Calculated properties

[DFT (r2SCAN)] AlZr6N3 in #11: total magnetic moment per atom = 0.00 μB/atom
[DFT (r2SCAN)] Ti2VSi2 in P4/mbm (remark: the magnetic order is undecided): total magnetic moment per atom = 0.00 μB/atom
[DFT (PBEsol)] Nb2CS MAX phase: total magnetic moment per atom = 0.00 μB/atom
[DFT (PBEsol)] Zr6C3O2 in #12: total magnetic moment per atom = 0.00 μB/atom
[DFT (r2SCAN)] Cr2B in Fddd: total magnetic moment per atom = 0.00 μB/atom
[r²SCAN+rVV10] Cs2GeTe3 in #12: total magnetic moment per atom = 0.00 μB/atom
[DFT (r2SCAN)] Co4Al3Ge in Im-3m: total magnetic moment per atom = 0.00 μB/atom
[DFT (r2SCAN)] CaNi6Si4 in #187: total magnetic moment per atom = 0.00 μB/atom
[r²SCAN+rVV10] manganese(II) phosphate in #14: total magnetic moment per atom = 0.00 μB/atom
[DFT (r2SCAN)] Y5Ni2 in #15: total magnetic moment per atom = 0.00 μB/atom
[r²SCAN+rVV10] GdZnAl in #194: total magnetic moment per atom = 2.53 μB/atom
[r²SCAN+U] NiSnTeO6 in #163: total magnetic moment per atom = 0.00 μB/atom
[hybrid DFT (HSE06)] Mg4Mn5Te3O18 in #2: total magnetic moment per atom = 0.00 μB/atom
[optB86b-vdW] 1T-TiSeS: total magnetic moment per atom = 0.00 μB/atom
[DFT (r2SCAN)] Hf3C2As in #194: total magnetic moment per atom = 0.00 μB/atom
[DFT (r2SCAN)] LaNi12B6 in Cmc21: total magnetic moment per atom = 0.00 μB/atom
[DFT (r2SCAN)] FeGaTeO6 in #163: total magnetic moment per atom = 0.00 μB/atom
[r²SCAN+U+rVV10] alpha-ferric oxide: total magnetic moment per atom = 0.00 μB/atom [experiment: saturation moment per atom 0.002 μB (α (hematite), in a saturating field, along perpendicular to [111], weak ferromagnetic moment of canted antiferromagnet)]
[r²SCAN+rVV10] Cu2Ge3O8 in #12: total magnetic moment per atom = 0.00 μB/atom
[r²SCAN+rVV10] Rb3Bi2I6Br3 in #14: total magnetic moment per atom = 0.00 μB/atom
[MS2] Ta11V4 in #136: total magnetic moment per atom = 0.00 μB/atom
[DFT (r2SCAN)] CuAsSe in #62: total magnetic moment per atom = 0.00 μB/atom
[DFT (r2SCAN)] ZrGa in #62: total magnetic moment per atom = 0.00 μB/atom
[DFT (r2SCAN)] VCo4Be3 in #123: total magnetic moment per atom = 0.00 μB/atom
[DFT (r2SCAN)] CaLa2Ni6 in #191 (remark: the magnetic order is undecided): total magnetic moment per atom = 0.00 μB/atom
[DFT (r2SCAN)] Co6AlGe in #225: total magnetic moment per atom = 1.18 μB/atom
[DFT (r2SCAN)] Zr6CoAl2 in #189 (remark: the magnetic order is undecided): total magnetic moment per atom = 0.14 μB/atom
[DFT (r2SCAN)] Be2SnSiP4 in #82: total magnetic moment per atom = 0.00 μB/atom
[r²SCAN+D4] Si2S in #63: total magnetic moment per atom = 0.00 μB/atom
[r²SCANh] wurtzite-derived magnesium germanium nitride: total magnetic moment per atom = 0.00 μB/atom
[DFT (r2SCAN)] Y2InS in P63/mmc: total magnetic moment per atom = 0.00 μB/atom
[DFT (r2SCAN)] Na8ZrO6 in R-3: total magnetic moment per atom = 0.00 μB/atom